At the r2SCAN meta-GGA level, the vacancy–H complex (V<sub>Hf</sub>–H<sub>i</sub>) in monoclinic hafnium oxide (P2<sub>1</sub>/c, no. 14) (charge -3, C1 symmetry, atom: the defect's H, with 1 O as neighbours) shows an on-site force constant along the stiffest axis (all other atoms fixed) of 38.2 eV/Å², a middle eigenvalue of the on-site force-constant matrix with all other atoms held fixed of 3.58 eV/Å², an on-site IFC (softest axis, other atoms fixed) of 1.76 eV/Å² and a H − D isotopic difference in harmonic zero-point vibrational energy (ZPVE) of 86 meV.

According to r2SCAN meta-GGA, the Al–O complex (Al<sub>Ga</sub>–O<sub>i</sub>) in IGZO (InGaZnO<sub>4</sub>) (P2/m, no. 10) (Ga and Zn ordered in rows, charge +1, C1 but nearly Cs symmetry, atom: the defect's Al, with 5 O as neighbours) (remark: a nearby empty level may soften the modes too much) has an on-site force constant along the stiffest axis (all other atoms fixed) of 24.5 eV/Å², a middle eigenvalue of the on-site force-constant matrix with all other atoms held fixed of 23.9 eV/Å² and an on-site IFC (softest axis, other atoms fixed) of 20.4 eV/Å².

At the r2SCAN meta-GGA level, the N–Cu complex (N<sub>O</sub>–Cu<sub>i</sub>) in alpha-quartz silica (charge +2, C1 symmetry, atom: the defect's N, with 2 Si and 1 Cu as neighbours) shows an on-site force constant along the stiffest axis (all other atoms fixed) of 42.1 eV/Å², a middle eigenvalue of the on-site force-constant matrix with all other atoms held fixed of 20.8 eV/Å² and an on-site IFC (softest axis, other atoms fixed) of 9.08 eV/Å².

At the r2SCAN meta-GGA level, the C–Ta complex (C<sub>O</sub>–Ta<sub>Hf</sub>) in ordered Hf<sub>0.5</sub>Zr<sub>0.5</sub>O<sub>2</sub> (Pc, no. 7) (polar orthorhombic phase, Hf and Zr in alternate (001) planes, charge -1, at a 4-fold site of O, C1 symmetry, atom: the defect's C, with 1 Ta, 2 Zr, 1 Hf and 4 O as neighbours) shows an on-site force constant along the stiffest axis (all other atoms fixed) of 33.6 eV/Å², a middle eigenvalue of the on-site force-constant matrix with all other atoms held fixed of 18.7 eV/Å² and an on-site IFC (softest axis, other atoms fixed) of 15.5 eV/Å².

According to r2SCAN meta-GGA, a N-on-Si antisite in β-silicon nitride (P6<sub>3</sub>/m, no. 176) (charge -3, C1 symmetry, atom: the defect's N, with 2 N and 1 Si as neighbours) (remark: further local modes may be missing) has an on-site force constant along the stiffest axis (all other atoms fixed) of 21.8 eV/Å², a middle eigenvalue of the on-site force-constant matrix with all other atoms held fixed of 17.0 eV/Å² and an on-site IFC (softest axis, other atoms fixed) of 8.03 eV/Å².

According to r2SCAN meta-GGA, C on Si's site next to interstitial Cl in diamond cubic Si (Fd-3m) (charge -1, Cs but nearly C3v symmetry, atom: the defect's C, with 3 Si as neighbours) has an on-site force constant along the stiffest axis (all other atoms fixed) of 19.1 eV/Å², a middle eigenvalue of the on-site force-constant matrix with all other atoms held fixed of 18.9 eV/Å² and an on-site IFC (softest axis, other atoms fixed) of 7.71 eV/Å².

According to r2SCAN meta-GGA, the O–O complex (O<sub>i</sub>–O<sub>i</sub>) in 4H-silicon carbide (4H polytype, charge 0, Cs symmetry, atom: the defect's O with the shorter distance to its nearest C, with 1 C and 1 Si as neighbours) has an on-site force constant along the stiffest axis (all other atoms fixed) of 42.1 eV/Å², a middle eigenvalue of the on-site force-constant matrix with all other atoms held fixed of 28.6 eV/Å² and an on-site IFC (softest axis, other atoms fixed) of 12.2 eV/Å².

At the r2SCAN meta-GGA level, interstitial N in diamond (carbon) (charge +1, C2 but nearly C2v symmetry, atom: the defect's N, with 3 C as neighbours) shows an on-site force constant along the stiffest axis (all other atoms fixed) of 108.4 eV/Å², a middle eigenvalue of the on-site force-constant matrix with all other atoms held fixed of 62.8 eV/Å² and an on-site IFC (softest axis, other atoms fixed) of 10.9 eV/Å².

At the r2SCAN meta-GGA level, the N–O complex (N<sub>O</sub>–O<sub>N</sub>) in sinoite (disilicon dinitride oxide) (charge 0, C1 symmetry, atom: the defect's O, with 3 Si as neighbours) shows an on-site force constant along the stiffest axis (all other atoms fixed) of 30.2 eV/Å², a middle eigenvalue of the on-site force-constant matrix with all other atoms held fixed of 18.6 eV/Å² and an on-site IFC (softest axis, other atoms fixed) of 8.14 eV/Å².

According to r2SCAN meta-GGA, the vacancy–H complex (V<sub>Ga</sub>–H<sub>i</sub>) in wurtzite gallium nitride (P6<sub>3</sub>mc, no. 186) (charge -2, Cs symmetry, atom: the defect's H, with 1 N as neighbours) has an on-site force constant along the stiffest axis (all other atoms fixed) of 36.3 eV/Å², a middle eigenvalue of the on-site force-constant matrix with all other atoms held fixed of 3.76 eV/Å², an on-site IFC (softest axis, other atoms fixed) of 3.65 eV/Å² and a H − D isotopic difference in harmonic zero-point vibrational energy (ZPVE) of 91 meV.

At the r2SCAN meta-GGA level, C on O's site next to N on O's site in alpha-Al2O3 (R-3c) (charge +3, C1 symmetry, atom: the defect's C, with 1 N, 1 O and 2 Al as neighbours) shows an on-site force constant along the stiffest axis (all other atoms fixed) of 58.0 eV/Å², a middle eigenvalue of the on-site force-constant matrix with all other atoms held fixed of 22.1 eV/Å² and an on-site IFC (softest axis, other atoms fixed) of 10.3 eV/Å².

At the r2SCAN meta-GGA level, interstitial F in zinc-blende Si<sub>0.5</sub>Ge<sub>0.5</sub> (F-43m, no. 216) (an ordered alloy, charge -1, C3v symmetry, atom: the defect's F, with 1 Si as neighbours) (remark: the cell may be too small; may depend on the cell's size and k-points) shows an on-site force constant along the stiffest axis (all other atoms fixed) of 6.45 eV/Å², a middle eigenvalue of the on-site force-constant matrix with all other atoms held fixed of 4.21 eV/Å² and an on-site IFC (softest axis, other atoms fixed) of 4.20 eV/Å².

At the r2SCAN meta-GGA level, the H–H complex (H<sub>i</sub>–H<sub>i</sub>) in zinc-blende gallium arsenide (charge 0, Cs but nearly D2d symmetry, atom: one of the defect's two H, with 1 H as neighbours) shows an on-site force constant along the stiffest axis (all other atoms fixed) of 32.3 eV/Å², a middle eigenvalue of the on-site force-constant matrix with all other atoms held fixed of 1.46 eV/Å², an on-site IFC (softest axis, other atoms fixed) of 0.53 eV/Å² and a H − D isotopic difference in harmonic zero-point vibrational energy (ZPVE) of 57 meV.

At the r2SCAN meta-GGA level, the Sn–H complex (Sn<sub>Ga</sub>–H<sub>i</sub>) in beta-gallium oxide (charge 0, at a 6-fold site of Ga, Cs symmetry, atom: the defect's H, with 2 Ga as neighbours) shows an on-site force constant along the stiffest axis (all other atoms fixed) of 10.2 eV/Å², a middle eigenvalue of the on-site force-constant matrix with all other atoms held fixed of 8.50 eV/Å², an on-site IFC (softest axis, other atoms fixed) of 3.85 eV/Å² and a H − D isotopic difference in harmonic zero-point vibrational energy (ZPVE) of 75 meV.